DFT results

crystal, space group, case, theory, result
ordered TiNCl0.5Br0.5, Pmm2, -, DFT (LDA), softest optical mode frequency at q = 0 (negative if unstable) 81.15 cm⁻¹
CsInSeTe, Fmmm, -, PET-OMAD-S (machine-learned potential), softest optical mode frequency at q = 0 (negative if unstable) 38.70 cm⁻¹
RbKCl2, P4/mmm, "+1.5% uniaxial strain along [100], other dimensions held", DFT-r2SCAN, softest optical mode frequency at q = 0 (negative if unstable) 46.49 cm⁻¹; mean electronic dielectric constant ε∞ 2.227; directionally averaged long-wavelength refractive index 1.492
ordered Mg0.5Cd0.5Ni2O4, I-4m2, -, PET-OMat-S (machine-learned potential), softest optical mode frequency at q = 0 (negative if unstable) 121.7 cm⁻¹